Crystal  Space group  Theory  Harmonic average of the effective mass of holes over crystal directions [mₑ]
K2CaHfSe4  P2/m  r2SCAN  0.473